BaLaPdS3 in Cmcm was studied in r2SCAN+rVV10, where its bulk resistivity times mean free path along the axis where the product is largest equals 87.6 ×10⁻¹⁶ Ω m².
Cs2CuBrCl6 in I4/mmm, No. 139 was studied in r2SCAN+rVV10, where its G-modulus equals 8.4 GPa, its elastic modulus (E) equals 21.9 GPa, its Poisson ratio (ν) equals 0.31, its mass per unit volume equals 3.52 g/cm³, its bulk modulus B equals 18.7 GPa and its elastic anisotropy index Aᵁ equals 2.6.